monoclinic Cu₂ZnGeTe₃S (No. 8) was studied in SevenNet-0 (machine-learned potential), where its S-wave velocity of the polycrystalline material equals 1.449 km/s and its Debye temperature (elastic) equals 165.6 K.
orthorhombic Hf₂Pd₃PtAu₂ (No. 21) was studied in r2SCAN+SOC (remark: doubtful: it includes the strain energy of another functional's geometry), where its ΔH_mix relative to HfPd₂Au (I4/mmm) and HfPt₂Au (I4/mmm) equals -9.300 meV atom⁻¹.
Hf2ZrS3Te3 (P3m1) was studied in r2SCAN+rVV10, where its compression modulus equals 31 GPa.
Within DFT-r2SCAN, trigonal Th₂NSbO (No. 156) (same cell size and shape as Th₂NAsO) is found to have an average nearest-neighbor distance of 2.457 Å and an average nearest-neighbor distance at the 12-coordinate Sb site of 3.323 Å.
Within r2SCAN+rVV10, orthorhombic W₂TiCr₃ (No. 38) is found to have an average volume per atom of 13 Å³/atom.
2H-NbSe₂ was studied in GFN1-xTB (tight binding), where its electronic density of states near the Fermi level (within about 0.2 eV) equals 1.510 states/eV per atom.
Ti3Ir2NiGa3 (P-62m) was studied in DFT-PBEsol, where its electronic density of states near the Fermi level (within about 0.2 eV) equals 0.372 states/eV per atom, its Voigt–Reuss–Hill shear modulus equals 93.29 GPa, its modulus of elasticity (Hill average) equals 240.5 GPa, its stiffness matrix element C11 equals 325.1 GPa, its stiffness matrix element C12 equals 143.6 GPa and its stiffness matrix element C13 equals 127.6 GPa.
Within DFT (LDA), orthorhombic Hf₂Sn (No. 65) (ε_biax = +2% in the (100) plane, all other strains zero) is found to have a calculated VBM–CBM gap of 0.0 eV.
cubic MnAl (No. 221) (+1% isotropic strain within the (111) plane) was studied in TPSS, where its net spin moment equals 1.6 μ_B/atom.
Within rSCAN, ReO3-type CaHfF₆ is found to have a calculated VBM–CBM gap of 8.1 eV.
rhombohedral Ba₃Be₃AsP₂H₃ (No. 146) was studied in DFT-r2SCAN, where its orientationally averaged electronic relative permittivity εr,∞ equals 8.083 and its mean long-wavelength refractive index equals 2.843.
Within PET-OMAD-S (machine-learned potential), cubic Ni₂AuPb (No. 225) (remark: without LO-TO splitting) is found to have an ω_max(Γ) of 180 cm⁻¹.